First-principles data

formula  space group  system  method  remark  result
monazite-type CaSO4  P21/c  electrons  HSE06+SOC  -  (PF/τ)_max (300 K) 3.2 ×10¹⁰ W/(m K² s); (PF/τ)_max (600 K) 10 ×10¹⁰ W/(m K² s); (PF/τ)_max (900 K) 18 ×10¹⁰ W/(m K² s)
half-Heusler NbRuSb  F-43m  holes  HSE06+SOC  -  (PF/τ)_max (300 K) 26 ×10¹⁰ W/(m K² s); (PF/τ)_max (600 K) 73 ×10¹⁰ W/(m K² s); (PF/τ)_max (900 K) 130 ×10¹⁰ W/(m K² s)
magnesium tin nitride (MgSnN2)  I-42d  electron carriers  HSE06+SOC  -  (PF/τ)_max (300 K) 1.8 ×10¹⁰ W/(m K² s); (PF/τ)_max (600 K) 4.8 ×10¹⁰ W/(m K² s); (PF/τ)_max (900 K) 8.7 ×10¹⁰ W/(m K² s)
vanadia (V2O5)  Cmcm  electron carriers  r2SCAN+SOC  -  (PF/τ)_max (300 K) 10 ×10¹⁰ W/(m K² s); (PF/τ)_max (600 K) 17 ×10¹⁰ W/(m K² s); (PF/τ)_max (900 K) 20 ×10¹⁰ W/(m K² s)
ordered Ga0.8Al0.2Sb  R3m  electron carriers  HSE06+SOC  -  largest ratio of power factor to scattering time at 600 K with a thermopower of at least 100 μV/K in magnitude 33 ×10¹⁰ W/(m K² s); largest ratio of power factor to scattering time at 900 K with a thermopower of at least 100 μV/K in magnitude 70 ×10¹⁰ W/(m K² s)
Sn3SrSe4  Pm  electron carriers  HSE06+SOC  -  (PF/τ)_max (300 K) 9.3 ×10¹⁰ W/(m K² s); (PF/τ)_max (600 K) 22 ×10¹⁰ W/(m K² s); (PF/τ)_max (900 K) 39 ×10¹⁰ W/(m K² s)
zinc antimonate (ZnSb2O6)  P42/mnm  electron carriers  r2SCAN+SOC  -  (PF/τ)_max (300 K) 2.1 ×10¹⁰ W/(m K² s); (PF/τ)_max (600 K) 5.7 ×10¹⁰ W/(m K² s); (PF/τ)_max (900 K) 10 ×10¹⁰ W/(m K² s)
AuMgLaP2  P3m1  electron carriers  r2SCAN+SOC  The undoped crystal's own electrons and holes change the coefficient by 10 μV/K or more up to 10¹⁸ per cm³ at 600 K and up to 10¹⁹ at 900 K, and the second set's often at heavier doping and lower temperature too. Those values hang on the gap, and on giving electrons and holes the same relaxation time. r2SCAN usually makes a gap too narrow. HSE06 gives these bands a gap of 0.81 eV  (PF/τ)_max (300 K) 15 ×10¹⁰ W/(m K² s); (PF/τ)_max (600 K) 35 ×10¹⁰ W/(m K² s); (PF/τ)_max (900 K) 59 ×10¹⁰ W/(m K² s)
orthorhombic distrontium silicide  -  electron carriers  HSE06+SOC  -  largest ratio of power factor to scattering time at 300 K with a thermopower of at least 100 μV/K in magnitude 2.7 ×10¹⁰ W/(m K² s); largest ratio of power factor to scattering time at 600 K with a thermopower of at least 100 μV/K in magnitude 8.9 ×10¹⁰ W/(m K² s)
Sr4SnTe5  I4/mmm  holes  r2SCAN+SOC  The undoped crystal's own electrons and holes change the coefficient by 10 μV/K or more up to 10¹⁸ per cm³ at 900 K, and the second set's often at heavier doping and lower temperature too. Those values hang on the gap, and on giving electrons and holes the same relaxation time. r2SCAN usually makes a gap too narrow. HSE06 gives these bands a gap of 1.08 eV  largest ratio of power factor to scattering time at 300 K with a thermopower of at least 100 μV/K in magnitude 6.8 ×10¹⁰ W/(m K² s); largest ratio of power factor to scattering time at 600 K with a thermopower of at least 100 μV/K in magnitude 13 ×10¹⁰ W/(m K² s)
Ag2TeSe2S  Cc  holes  HSE06+SOC  -  (PF/τ)_max (300 K) 11 ×10¹⁰ W/(m K² s); (PF/τ)_max (600 K) 28 ×10¹⁰ W/(m K² s); (PF/τ)_max (900 K) 41 ×10¹⁰ W/(m K² s)
Sc2YN3  P-3m1  holes  HSE06+SOC  -  (PF/τ)_max (300 K) 9.4 ×10¹⁰ W/(m K² s); (PF/τ)_max (600 K) 28 ×10¹⁰ W/(m K² s); (PF/τ)_max (900 K) 53 ×10¹⁰ W/(m K² s)